Compound & Symmetry & System & Theory & Remark & Interstitial Cl–vacancy binding energy without zero-point correction (positive = attractive) [eV] & Trapping energy of interstitial chlorine at the vacancy (positive if trapping is favourable, including r2SCAN zero-point energy) [eV] \\
\hline
AlTa$_2$C & P6$_3$/mmc & Cl bound to the Ta vacancy, Cl with 3 Al and 1 Ta neighbors & RPBE on rescaled r²SCAN geometries & not checked against measurements & 1.62 & 1.64 \\
NbAl$_3$ (niobium trialuminide) & I4/mmm & Cl bound to the Al vacancy, most favorable of the nonequivalent Al sites, Cl surrounded by 4 Nb and 8 Al atoms & r²SCAN+rVV10 on rescaled r²SCAN geometries & not checked against measurements & 4.66 & 4.69 \\